LAK on r2SCAN geometries run on amorphous In-Ga-Zn-O (In:Ga:Zn = 1:2:1), Ga atom (bonded to 5 O; 2.41 Å from the defect) at interstitial H (charge -1; as a hydroxyl; nearest metals Ga at 2.4 Å, Ga at 2.4 Å, In at 2.8 Å, Ga at 2.9 Å and Ga at 3.0 Å) (remark: such values missed their lab check; a learned potential made the glass; it may ionize in a larger cell; metals trap two of the electrons, and in HSE06 such forms are almost never as stable as charge +1; includes a lasting rearrangement of the glass) finished: quadrupole coupling C_Q of ⁷¹Ga = 26.3 MHz
TASK on r2SCAN geometries run on AlSb (F-43m) with Zn on 6.25% of the Al sites (1.1×10²¹ cm⁻³), periodic array of neutral dopants, at the undoped r2SCAN+rVV10 lattice, no spin-orbit coupling (remark: not checked against measurements) finished: shift of the valence band edge on doping (aligned at the host's cores) = 0.163 eV, spectral weight kept by the valence band edge = 95 %, share of the valence band edge on Zn = 2.6 %, shift of the conduction band edge on doping (aligned at the host's cores) = 0.104 eV, spectral weight kept by the conduction band edge = 99 %, share of the conduction band edge on Zn = 2.0 %
r2SCAN on r2SCAN+rVV10 geometries run on bare W(110), surface W atom (bonded to 10 W, and to Ga and C of the adsorbate; 0.1 Å above the adsorbate-free surface's top heavy atom) beside the adsorbed product of the step GaMe3 → GaMe2* + Me*, coverage 0.88 per nm² (remark: the product may have lower forms) finished: Bader charge of W (ground state) = 0.13 e, Bader charge of W (with the core hole, counting its charge) = -0.47 e
RPBE//r2SCAN+rVV10 run on chlorinated monoclinic HfO2(-111), with 9.2 Cl per nm², ligand transfer Cl* + Ga(CH3)3 → CH3* + GaCl(CH3)2, which hands CH3 to a top Hf atom (originally bonded to 4 O and 3 Cl), 1.31 nm² cell (remark: not checked against measurements; a far lower form of the product probably exists; includes the strain of a crowded layer) finished: reaction energy (from the separated reactants to the separated products) = 0.52 eV, reaction energy (from the separated reactants to the adsorbed products, before desorption) = 0.65 eV, desorption energy of the gaseous product = -0.13 eV
B3LYP-D4/C-PCM run on first transition state in the aqueous cleavage of the Si-O bond of Si(OH)3-OH by HF, 6 further explicit waters, etchant at 1 mol/L, associative path; at this point: Si-F forms finished: Si-O distance (bond to the leaving group) = 1.654 Å, magnitude of the imaginary frequency = 175 cm-1, Si-F distance (forming bond) = 2.305 Å, angle between the forming bond and the bond to the leaving group = 79 degrees
r2SCAN on r2SCAN+rVV10 geometries run on bare a-Al2O3 surface, C atom (in C2H3O2; bonded to 2 O and C) of reacted acetic acid (split into C2H3O2 (on Al) and H (on O)), 0.90 nm⁻² coverage (remark: one small patch, and a learned potential made the glass; other products may be lower) finished: Bader charge of C (ground state) = 1.61 e
RPBE//rev-vdW-DF2 run on the reaction CH3CH* → CH2CH* + H* on Si/Ti-terminated Ti5Si3(0001) (remark: the program warned about an electronic state) finished: activation barrier from the adsorbed reactant = 0.83 eV
rev-vdW-DF2 run on dissociation of adsorbed SiH2Br2 into adsorbed SiH2Br and adsorbed Br on the Si-terminated (021) surface of ZrSi2 (c < a < b setting) (remark: the saddle is mainly another motion than the bond's breaking) finished: Br-Si distance in the transition state (breaking bond) = 2.29 Å, magnitude of the transition state's imaginary frequency (rigid slab) = 31 cm-1, net Bader charge on the adsorbate in the transition state = -0.23 e, zero-point correction to the forward barrier = -0.04 eV
HSE06 hybrid DFT run on Si dangling bond (backed by three O) with added O near the interface of SiO2 on Si(110), d_int = 4.3 Å (in a-SiO2, from interface #2) (remark: one site in one model) finished: net spin moment (charge state 0) = 1 μB, length of the O atom's shortest bond, to Si (charge state 0) = 1.653 Å, intrinsic atomic orbital (IAO) charge of the O atom (charge state 0) = -0.48 e, largest Hirshfeld spin of one atom, on O (charge state 0) = 0.87 μB
rev-vdW-DF2 run on Al(N(CH3)2)2(iPr-amd) adsorbed on Al/Cu-terminated η2-CuAl(001) (axes b < c < a), iPr-amd: N,N'-diisopropylacetamidinate (remark: this method missed its lab check on binding energies) finished: harmonic free energy of adsorption at 10 Pa (200 °C) = -0.74 eV, harmonic free energy of adsorption at 10 Pa (300 °C) = -0.38 eV, harmonic free energy of adsorption at 10 Pa (400 °C) = -0.02 eV
PBEsol on r2SCAN+rVV10 geometries run on a free-standing (001) film of 6 cation layers cut from monoclinic (P21/c) ZrO2, 2×1 cell, bare, doped with 1 Al for Zr and 1 interstitial H per 54 Å² cell, dopants in the outermost cation layer (remark: the same calculation in r2SCAN+rVV10 missed its lab check; includes a lasting rearrangement of the host) finished: segregation energy from the film's middle (negative if favorable) = -1.416 eV per Al
r2SCAN+rVV10 + harmonic transition-state theory on rescaled r2SCAN geometries and vibrations run on cubic tungsten mononitride (space group Pm-3m, cubic), oxygen diffusing interstitially, stable configuration: substitutional O on the N sublattice plus the ejected N atom (remark: not checked against measurements; the lowest interstitial has a host atom off its site, which may take a high barrier to reach; in the undisturbed crystal it would dissolve less, bind to vacancies much more strongly and perhaps move faster; the barrier for three-dimensional diffusion is at rougher settings; one hop wasn't confirmed by a DFT saddle, so a barrier may be higher; a lower path may have been missed; reaching this path from the most stable site may cost more) finished: log10 of the diffusivity in m²/s (100 °C) = -85.8, log10 of the diffusivity in m²/s (400 °C) = -50.6, log10 of the diffusivity in m²/s (800 °C) = -34.3, activation energy of diffusion (Arrhenius slope at 400 °C) = 5.85 eV, log10 of the diffusion prefactor D0 in m²/s (400 °C) = -6.8